DFT results

triclinic KYGe₂Cl₈ in P1̄, no. 2 by r2SCAN+rVV10 => volume 29 Å^3/atom
orthorhombic VCoRhIr in Pmmm, no. 47 by r2SCAN => total magnetic moment per atom 0.0 μ_B/atom